DFT results

Within PBEsol on rescaled r2SCAN geometries, a freestanding 0.41 nm thick membrane with (110) surface orientation, made of iridium (space group Fm$\bar{3}$m) (3 monolayers) (remark: not checked against measurements) is found to have an energy per atom relative to the bulk crystal at 0 K of 1.433 eV atom⁻¹ and a (E − E$_{bulk}$)/A at 0 K (A the nominal surface area) of 3.32 J m⁻².